Computed values

At the PET-OMat-S+D3(BJ) (machine-learned potential) level, MgCdZn$_{3}$Te$_{5}$ (space group R3m) shows a bulk modulus B of 43 GPa.
At the r²SCAN+D3(BJ) level, HfTi$_{2}$TaN$_{4}$ (space group P3m1) shows a formation energy from the elements of -1.75 eV atom⁻¹.
According to HSE06 hybrid DFT, InAlBP3 (space group Pmn21) has a formation energy from the elements of -0.29 eV atom⁻¹.
At the r²SCAN+SOC level, a neutral Rh vacancy in NbRhCo2 (space group P4/mmm) (32-atom cell) shows an electronic density of states near the Fermi level (within about 0.4 eV) of 0.860 states/eV per atom.
According to DFT (PBEsol), the (101) surface of CaSc$_{4}$Ga$_{5}$ (space group P4/mmm) (9.9 Å thin film) has a calculated electronic band gap of 0.00 eV.
According to DFT (PBEsol), the point defect As$_\text{S}$ (next to 2 Hg and 2 Zn) in Cd$_{2}$Hg$_{2}$ZnS$_{5}$ (space group I$\bar{4}$m2) (x_As = 4%) has a calculated largest eigenvalue gap in the neighborhood of the Fermi level of 0.305 eV and a calculated HOMO-LUMO gap of 0.000 eV.
At the SevenNet-0 (machine-learned potential) level, Ba2AgCuO4 (space group P4/mmm) shows a formation energy from the elements of -1.57 eV atom⁻¹.
At the PBEsol+DMFT level, TiMo$_{2}$CrC$_{4}$ (space group Pmm2) shows a largest long-lived d-shell local moment in the paramagnetic state of 0.182 μ_B, an instantaneous d-shell moment (maximum over sites) of 1.844 μ_B and an effective mass enhancement of 1.130.
According to PET-OMat-S (machine-learned potential), MgScPd$_{4}$Sn$_{2}$ (space group R$\bar{3}$m) has an elastic modulus C$_{44}$ of 25.85 GPa, a Poisson's ratio (Voigt–Reuss–Hill average) of 0.379, a longitudinal wave velocity of the polycrystalline aggregate of 4.224 km s⁻¹, a S-wave velocity of the polycrystalline material of 1.868 km s⁻¹ and a Debye temperature from elastic constants of 241.4 K.
At the HSE06 hybrid DFT level, the (100) surface of LaAg2Sn2 (space group I4/mmm) (6.8 Å film) (remark: doubtful) shows an electronic density of states near the Fermi level (within about 0.2 eV) of 0.379 states/eV per atom.
According to r2SCAN meta-GGA, the (001) surface of Ta$_{3}$W$_{2}$C$_{5}$ (space group Immm) (15.5 Å thin film) has an average nearest-neighbor distance of 2.153 Å, a slab thickness d between the centres of the outermost atoms of 14.18 Å and a smallest interatomic separation of 2.039 Å.
At the DFT-LDA level, the (110) surface of V$_{4}$Cr$_{5}$ (space group I4/mmm) (12.2 Å thin film) shows a vacuum work function of 5.08 eV.